Simulation summary

Within r2SCAN+U, Co(HF₂)₃ [C2/m] is found to have a density of 3.12 g/cm³ and an energy above competing phases of 55 meV/atom. Within DFT-r2SCAN, Cs6KO2Br [P-6m2] is found to have a density of 3.13 g/cm³, an energy above competing phases of 96 meV/atom and a cohesive energy of 2.22 eV/atom. BaCoSiO₄ [P6₃] was studied in r2SCAN+U, where its density equals 4.53 g/cm³. La2ScP2 [P4/nmm] was studied in DFT-r2SCAN, where its density equals 4.93 g/cm³, its cohesive energy equals 5.15 eV/atom and its states at Fermi level equals 0.59 per eV per atom. Within r2SCAN+rVV10, CuHgSBr [Pmma] is found to have a density of 6.65 g/cm³, an energy above competing phases of 26 meV/atom and a cohesive energy of 2.72 eV/atom. When CuHgSBr (orthorhombic) is measured, the density is 6.58 g/cm³ (295 K, calculated from X-ray cell). Within DFT-PBE, Ba₂PdO₂Cl₂ [I4/mmm] is found to have a density of 5.39 g/cm³, a cohesive energy of 4.37 eV/atom and a states at Fermi level of 0.50 per eV per atom. CsMnCrSe₂ [P4₂/mmc] was studied in DFT-r2SCAN, where its density equals 4.98 g/cm³, its energy above competing phases equals 23 meV/atom and its cohesive energy equals 3.51 eV/atom. Within DFT-PBEsol, LiFeSn [P4/nmm] is found to have a density of 6.16 g/cm³ and a states at Fermi level of 0.37 per eV per atom. CsBiTe2 [R-3m] was studied in r2SCAN+rVV10, where its density equals 6.14 g/cm³, its energy above competing phases equals -30 meV/atom and its cohesive energy equals 2.83 eV/atom. Within r2SCAN+U, Fe₃O₄F [C2] is found to have a density of 4.97 g/cm³ and an energy above competing phases of 67 meV/atom. La₃Mn₄Sn₄ [Immm] was studied in DFT-r2SCAN, where its density equals 6.76 g/cm³, its energy above competing phases equals -12 meV/atom, its cohesive energy equals 3.99 eV/atom and its states at Fermi level equals 0.49 per eV per atom. BiPtBr [P2₁3] was studied in r2SCAN+rVV10, where its density equals 10.55 g/cm³, its energy above competing phases equals 342 meV/atom, its cohesive energy equals 3.52 eV/atom and its states at Fermi level equals 0.43 per eV per atom. LaAcCu₂Te₄ [C2/m] was studied in DFT-PBEsol, where its density equals 6.98 g/cm³ and its states at Fermi level equals 0.04 per eV per atom. CuFeO₂ [I4̄2d] was studied in DFT-r2SCAN, where its density equals 5.44 g/cm³ and its cohesive energy equals 4.71 eV/atom. Experimentally, CuFeO2 (delafossite, R-3m) has a density of 5.52 g/cm³ (synthetic). Within r2SCAN+rVV10, ZrTe₅ [Cmcm] is found to have a density of 5.95 g/cm³, an energy above competing phases of -19 meV/atom, a cohesive energy of 3.66 eV/atom and a states at Fermi level of 0.03 per eV per atom. Experimentally, it has a density of 6.079 g/cm³ (298 K, pycnometry). V₄SiSb₂ [I4/mcm] was studied in DFT-r2SCAN, where its density equals 6.66 g/cm³, its cohesive energy equals 4.46 eV/atom and its states at Fermi level equals 0.63 per eV per atom. Within r2SCAN+rVV10, SrZnIn2Se4 [Cmc21] is found to have a density of 5.35 g/cm³ and a cohesive energy of 3.46 eV/atom. Fe3O2(SO4)2 [P-1] was studied in r2SCAN+U, where its density equals 3.74 g/cm³. Within DFT-PBE, Ta₂Ge [I4/mcm] is found to have a density of 14.13 g/cm³, a cohesive energy of 6.95 eV/atom and a states at Fermi level of 0.64 per eV per atom. Within DFT-PBE, La2Ga2I [P63/mmc] is found to have a density of 6.32 g/cm³, an energy above competing phases of -16 meV/atom, a cohesive energy of 3.94 eV/atom and a states at Fermi level of 0.43 per eV per atom. Within DFT-r2SCAN, SrOsNbO₆ [P312] is found to have a density of 6.04 g/cm³, an energy above competing phases of 60 meV/atom and a cohesive energy of 6.06 eV/atom. TlCu₂VO₄ [P4₂/nmc] was studied in DFT-r2SCAN, where its density equals 5.44 g/cm³, its energy above competing phases equals 27 meV/atom and its cohesive energy equals 4.72 eV/atom. Pb2TeI2 [R-3m] was studied in rev-vdW-DF2, where its density equals 6.71 g/cm³ and its energy above competing phases equals 9 meV/atom. Within DFT-PBE, Mn₃FeGe₄ [R3] is found to have a density of 7.99 g/cm³, an energy above competing phases of 25 meV/atom, a cohesive energy of 4.04 eV/atom and a states at Fermi level of 0.45 per eV per atom. Co3TiSe4 [P-4] was studied in DFT-r2SCAN, where its density equals 5.16 g/cm³ and its cohesive energy equals 4.19 eV/atom. Within PBE+U, Fe₂O₃ [Cm] is found to have a density of 4.61 g/cm³. Experimentally, Fe2O3 (hematite, R-3c) has a density of 5.26 g/cm³ (from specific gravity). Within DFT-r2SCAN, Mn4O5 [P2/c] is found to have a density of 4.88 g/cm³, an energy above competing phases of 38 meV/atom and a cohesive energy of 5.02 eV/atom. Within r2SCAN+rVV10, LiZnInN₂ [P4̄m2] is found to have a density of 6.02 g/cm³, an energy above competing phases of 49 meV/atom and a cohesive energy of 3.37 eV/atom. YCu [Pm-3m] was studied in DFT-r2SCAN, where its density equals 6.09 g/cm³, its energy above competing phases equals 20 meV/atom, its cohesive energy equals 4.24 eV/atom and its states at Fermi level equals 0.54 per eV per atom. Within DFT-r2SCAN, Ta2CN [P4/mmm] is found to have a density of 14.83 g/cm³, a cohesive energy of 7.92 eV/atom and a states at Fermi level of 0.363 per eV per atom. Hg₁₁Br₄Cl₂ [C2/m] was studied in r2SCAN+D3, where its density equals 9.15 g/cm³ and its energy above competing phases equals 14 meV/atom. Within r2SCAN+rVV10, Rb₃VCl₅ [P6₃/mcm] is found to have a density of 3.27 g/cm³, an energy above competing phases of 73 meV/atom and a cohesive energy of 3.63 eV/atom.